- monoclinic HfO2(-111) hydroxylated to 2.3 bridged and 2.3 terminal OH groups/nm², surface Hf atom (bonded to 6 O, and to Cl of the adsorbate; 1.9 Å below the adsorbate-free surface's top heavy atom) beside intact adsorbed Cl2, areal coverage of 0.76 per square nanometer: PBEsol ΔSCF on r2SCAN+rVV10 geometries (remark: its lab check passed, but had no case like this; its calibration, in a metal, may not carry over; less sure for a transition metal in a compound) Hf 4f7/2 binding energy (referenced to the vacuum level of the adsorbate-free surface, calibrated to one measured line) 21.15 eV